Simulation summary

formula & system & functional & remark & result \\
\hline
bare Al(111) & surface Al atom (bonded to 9 Al, and to Ge of the adsorbate; 0.2 Å above the adsorbate-free surface's top heavy atom) beside the adsorbed product of the step GeH4 → GeH3* + H*, coverage 0.91 per nm² & RPBE ΔSCF on r2SCAN+rVV10 geometries & its lab check passed, but had no case like this; the product may have lower forms & BE(Al 2p3/2) relative to the Fermi edge with single-line experimental calibration 72.76 eV; Al 2p3/2 relative binding energy (substrate line set to zero) 0.12 eV \\
clean (111) surface of copper & Al atom (bonded to 3 Cl, and to 3 Cu of the surface) of intact adsorbed Al2Cl6, surface coverage 1.14 nm⁻² & PBEsol ΔSCF on r2SCAN+rVV10 geometries & its lab check passed, but had no case like this; partly dissociated, with a bond stretched by over 18%; its calibration, in a metal, may not carry over; at best metastable, as a reacted form is lower & BE(Al 2p3/2) relative to the Fermi edge with single-line experimental calibration 73.95 eV \\
bare non-crystalline Al₂O₃ & surface Al atom (bonded to 3 O, and to C of the adsorbate; 0.1 Å below the adsorbate-free surface's top heavy atom) beside reacted ZnEt2 (split into C2H5Zn (on O) and C2H5 (on Al)), surface coverage 0.90 nm⁻² & r2SCAN ΔSCF on r2SCAN+rVV10 geometries & its lab check passed, but had no case like this; one small patch, and a learned potential made the glass; its calibration, in a metal, may not carry over; other products may be lower & BE(Al 2p3/2) relative to E_vac of the surface prior to adsorption (single-line experimental calibration) 79.09 eV \\
AlN(101̄0) surface with every topmost Al capped by one NH₂ and every topmost N by one H & Al atom (bonded to 3 Cl, and to 2 N of the surface) of intact adsorbed AlCl3, surface coverage 1.08 nm⁻² & PBEsol ΔSCF on r2SCAN+rVV10 geometries & its lab check passed, but had no case like this; its calibration, in a metal, may not carry over & BE(Al 2p3/2) relative to E_vac of the surface prior to adsorption (single-line experimental calibration) 78.17 eV \\